Simulation summary

Q: What does r2SCAN+rVV10 give for the (100) face of orthorhombic As4CdMg [F222, No. 22]?
A: The surface energy is 0.7 J m⁻².

Q: What does r2SCAN give for tetragonal Ga3GeMn4 [I4/mmm, No. 139]?
A: The bulk elastic modulus is 96 GPa.

Task: estimate the HSE06+D3 result for rhombohedral GeHP [R3m, No. 160].
Answer: calculated direct band gap 2.97 eV, density 3.33 g/cm³ and energy relative to the most stable decomposition products 113 meV atom⁻¹

Q: What does r2SCAN give for Li5SbO5 [C2/m]?
A: The modulus of elasticity in shear is 72 GPa and the Young's modulus is 175 GPa.

Task: estimate the r2SCAN0 result for K2HoF5 [Pnma] (remark: 4f levels left out).
Answer: calculated direct band gap 10.52 eV

Task: estimate the r2SCAN result for tetragonal CdF2H4Sr2 [I4/mmm, No. 139] (remark: or more).
Answer: splitting between the top two valence bands at the VBM 3.00 eV

Q: What does r2SCAN give for monoclinic GaLiO2 [Cm, No. 8] (remark: or more)?
A: The m_h* along the heaviest direction is 50 mₑ.

Q: What does r2SCAN+rVV10 give for rhombohedral In4Rh3Ru [R3, No. 146]?
A: The total magnetic moment per atom is 0.0 Bohr magnetons per atom.

Q: What does r2SCAN+U give for rhombohedral Mo2O3 [R-3c, No. 167]?
A: The total magnetic moment per atom is 0.0 Bohr magnetons per atom.

Q: What does Boltzmann transport with scattering in proportion to the density of states (r2SCAN's bands fitted to HSE06's, with spin-orbit coupling) give for monoclinic AgCa2O6Ta [P21/m, No. 11]?
A: The thermopower at 600 K for electron doping of 10²¹ cm⁻³ in the DOS scattering model is -77 μV/K and the Seebeck coefficient at 600 K and a hole concentration of 10²¹ cm⁻³ with a scattering rate proportional to the density of states is 130 μV/K.

Task: estimate the r2SCAN+rVV10 result for tetragonal BeMgSe2 [I-42d, No. 122].
Answer: total magnetic moment per atom 0.0 Bohr magnetons per atom

Q: What does r2SCAN's bands fitted to HSE06's (with spin-orbit coupling) give for rhombohedral AgCu3P10Sn [R3m, No. 160] (temperature: 600, bands: hse06, carriers: electrons, doping: 19)?
A: The SOC-included HSE06 gap of the input bands is 1.21 eV.

Task: estimate the r2SCAN result for rhombohedral Ge2Sb2Te3 [R-3m, No. 166].
Answer: current spin polarisation (positive for majority spin) 0.00 %, minimum plasma frequency over all directions 5.50 eV, largest principal value of the plasma frequency tensor 5.58 eV, resistivity–MFP product 12.5 10⁻¹⁶ Ω m², (ρλ)_min (best transport axis) 11.7 10⁻¹⁶ Ω m² and resistivity–mean free path product along the least favorable axis 12.9 10⁻¹⁶ Ω m²

Task: estimate the a model fitted to full electron-phonon transport (PBEsol, on bands fitted to HSE06's) result for hexagonal BN [P-6m2, No. 187] (carriers: holes).
Answer: optimised power factor S²σ for hole doping (directional mean, model calibrated on full matrix elements) 220 μW/(cm K²)

Task: estimate the r2SCAN result for cubic Pt2SbSn3 [Pn-3m, No. 224].
Answer: bulk elastic modulus 105 GPa

Q: What does HSE06 give for rhombohedral CuLuTe4Zn2 [R3m, No. 160] (carriers: electrons)?
A: The min[E_CB2(k) − E_CB1(k)] for k near the CBM (HSE06) is 1.31 eV, the smallest HSE06 direct gap between the first and second conduction bands near the band edge (up to 5 eV) is 1.31 eV and the limited electron density-of-states effective mass (HSE06) is 1.51 mₑ.

Q: What does r2SCAN give for tetragonal H16N4NbO12W3 [I-4m2, No. 119]?
A: The minimum plasma energy over polarizations is 4.46 eV, the ratio of the second-largest to the largest principal plasma energy is 0.94, the α_sol (flat surface) is 41 %, the visible light transmission (VLT) at 10 nm film thickness is 97 %, the localized surface plasmon resonance quality factor −ε_1/ε_2 at 633 nm is 2.02 and the reflectivity R(λ = 633 nm) is 63 %.

Task: estimate the Boltzmann equation in r2SCAN result for monoclinic Al3N7OP2Si [Pm, No. 6] (temperature: 300, grain: 20).
Answer: Tr(κ_L)/3 at 300 K from DFT (r2SCAN) and the Boltzmann transport equation 79.15 W/(m K), 300 K lattice thermal conductivity (LTC) in the lowest-κ direction from r2SCAN Boltzmann transport calculations 42.98 W/(m K), κ_L anisotropy (max/min) at 300 K from the r²SCAN phonon BTE 3.12, mean relative phonon linewidth at 300 K (BTE, r2SCAN) 0.37 %, coherence fraction κ_C/(κ_P + κ_C) at 300 K from r2SCAN BTE calculations 0.28 % and average lattice thermal conductivity at 300 K for a grain size of 20 nm (r2SCAN) 15.8 W/(m K)

Q: What does r2SCAN give for the (221) face of orthorhombic CoZn [C2221, No. 20]?
A: The surface energy is 1.8 J m⁻².

Q: What does r2SCAN give for the (0001) face of hexagonal C8GeSi7 [P63mc, No. 186] (remark: may be polar)?
A: The surface energy is 3.9 J m⁻².

Q: What does r2SCAN+U give for monoclinic NaO9V4 [Pc, No. 7]?
A: The modulus of elasticity in shear is 39 GPa and the Young's modulus is 94 GPa.

Q: What does r2SCAN give for LiAgV2Te3 [P63mc] (temperature: 300) (remark: without scattering by spins)?
A: The phonon thermal conductivity κ_ph in the direction where it is highest, from the Boltzmann equation with r2SCAN at 300 K is 1.40 W/(m K), the isotopically pure average lattice thermal conductivity at 300 K (r2SCAN, BTE) is 1.40 W/(m K), the a-axis lattice thermal conductivity at 300 K (r2SCAN, phonon BTE) is 1.40 W/(m K), the κ_L along b at 300 K (r2SCAN, phonon BTE) is 1.40 W/(m K) and the lattice thermal conductivity along the c axis at 300 K (BTE, r2SCAN) is 1.37 W/(m K).

Q: What does r2SCAN give for the (211) surface of RhCu3Be4 [Im-3m]?
A: The workfunction is 4.8 eV.

Q: What does r2SCAN give for orthorhombic Hg2Zn [Pnnm, No. 58]?
A: The volume is 23 Å3/atom.